Computed values

Q: What does DD-PBE0 on HSE06 geometries give for a native Hf interstitial (Hf_{i}) in monoclinic hafnium(IV) oxide (charge -1, spin 1/2, about C1 symmetry, nucleus: Hf with 7 O at 2.08 to 2.32 Å and 1 Hf at 2.61 Å, 2.61 Å from the atom with the most spin) (remark: hardly checked against measurements for such a metal; the orbital term is left out, and may be large; the isotropic part lacks core polarization)?
A: The ¹⁷⁷Hf isotropic hyperfine parameter a_iso is -13.5 MHz and the ¹⁷⁷Hf anisotropic hyperfine parameter b (A∥ = a + 2b) is 4.63 MHz.